Simulation summary

crystal; symmetry; method; remark; ΔE_mix vs. Pm-3m PdIn and Pm-3m LaIn [meV per atom]
cubic LaPdIn2; Fm-3m; PET-OMAD-S (machine-learned potential); doubtful: the cell and its end members may not have kept one structure; 37.91